{"compound": "TiO2 (anatase, 16 f.u.) with Nd on 1 of the Ti sites and 1 H in interstitial positions", "system": "most stable configuration found, fully relaxed, Pm symmetry, ideal anatase axes, a ≤ b", "method": "PBEsol", "remark": "not checked against measurements; includes local shifts around the defects", "mean polar displacement of Ti along a [Å]": 0.000, "mean polar displacement of Ti along b [Å]": 0.000, "mean polar displacement of Ti along c [Å]": 0.014, "ionic polarization from formal charges [μC/cm²]": 3.6}
{"compound": "a (111) superlattice of perovskite BaTiO3 and CaTiO3", "system": "2 and 2 cation planes in turn, stress-free, space group R3, pseudocubic axes a ≤ b ≤ c", "method": "r2SCAN+rVV10", "remark": "not checked against measurements", "mean polar displacement of Ti along a [Å]": 0.089, "mean polar displacement of Ti along b [Å]": 0.090, "mean polar displacement of Ti along c [Å]": 0.090}
{"compound": "superlattice of alternating (001) layers of anatase TiO2 and ZrO2", "system": "(5/1) cation-plane superlattice, fully relaxed to zero stress, SG C2, a ≤ b in the undistorted anatase setting", "method": "PBEsol", "remark": "not checked against measurements; functionals disagree on whether it's polar", "mean polar displacement of Ti along a [Å]": 0.011, "mean polar displacement of Ti along b [Å]": 0.011, "mean polar displacement of Ti along c [Å]": 0.000}
{"compound": "rutile TiO2 with 1 Pb for Ti and 2 interstitial H in 16 formula units", "system": "lowest arrangement found, stress-free, space group P1, the ideal rutile cell's axes a ≤ b", "method": "r2SCAN+rVV10", "remark": "not checked against measurements; the rutile cell can't hold a distortion that may lower it; undoped rutile TiO2 comes out much too soft; includes local shifts around the defects", "mean polar displacement of Ti along a [Å]": 0.006, "mean polar displacement of Ti along b [Å]": 0.033, "mean polar displacement of Ti along c [Å]": 0.005, "ionic polarization from formal charges [μC/cm²]": 6.7}
{"compound": "rutile TiO2 with 3 V for Ti and 1 Li for Ti in 16 formula units", "system": "lowest arrangement found, stress-free, space group P1, the ideal rutile cell's axes a ≤ b", "method": "r2SCAN+rVV10", "remark": "not checked against measurements; functionals disagree on whether it's polar; undoped rutile TiO2 comes out much too soft; includes local shifts around the defects", "mean polar displacement of Ti along a [Å]": 0.001, "mean polar displacement of Ti along b [Å]": 0.005, "mean polar displacement of Ti along c [Å]": 0.036}
{"compound": "perovskite BaTiO3 with 4 Sr for Ba and 4 Zr for Ti in 8 formula units", "system": "one quasi-random cell, stress-free, space group P1, pseudocubic axes a ≤ b ≤ c", "method": "r2SCAN+rVV10", "remark": "not checked against measurements; includes local shifts around the defects", "mean polar displacement of Ti along a [Å]": 0.063, "mean polar displacement of Ti along b [Å]": 0.069, "mean polar displacement of Ti along c [Å]": 0.116}
{"compound": "SrTiO3-based perovskite alloy with 4 Ba on the Sr sublattice and 4 Zr on the Ti sublattice per 8 formula units", "system": "SQS, no configurational averaging, zero stress, space group: P1, pseudocubic axes: a ≤ b ≤ c", "method": "PBEsol", "remark": "not checked against measurements; omits the quantum motion that keeps real SrTiO3 non-polar; includes local shifts around the defects", "mean polar displacement of Ti along a [Å]": 0.066, "mean polar displacement of Ti along b [Å]": 0.072, "mean polar displacement of Ti along c [Å]": 0.124}
{"compound": "Zr-substituted perovskite PbTiO3 (1 Zr on Ti sites per 8 formula units)", "system": "P4mm phase, no external stress, a ≤ b ≤ c in pseudocubic notation", "method": "r2SCAN+rVV10", "remark": "not checked against measurements; functionals give different forms of the perovskite cell; includes local shifts around the defects", "mean polar displacement of Ti along a [Å]": 0.000, "mean polar displacement of Ti along b [Å]": 0.000, "mean polar displacement of Ti along c [Å]": 0.342}
{"compound": "(Al, Mo) co-doped rutile TiO2 with 2 Al and 1 Mo on Ti sites in 16 formula units", "system": "lowest in energy of the arrangements tried, relaxed to σij = 0, Cm space group, indexed on the ideal rutile cell with a ≤ b", "method": "r2SCAN+rVV10", "remark": "not checked against measurements; functionals disagree on whether it's polar; undoped rutile TiO2 comes out much too soft; includes local shifts around the defects", "mean polar displacement of Ti along a [Å]": 0.005, "mean polar displacement of Ti along b [Å]": 0.005, "mean polar displacement of Ti along c [Å]": 0.022}
{"compound": "anatase TiO2 with 2 In for Ti and 1 W for Ti in 16 formula units", "system": "lowest arrangement found, stress-free, space group C2, the ideal anatase cell's axes a ≤ b", "method": "PBEsol", "remark": "not checked against measurements; includes local shifts around the defects", "mean polar displacement of Ti along a [Å]": 0.010, "mean polar displacement of Ti along b [Å]": 0.010, "mean polar displacement of Ti along c [Å]": 0.000}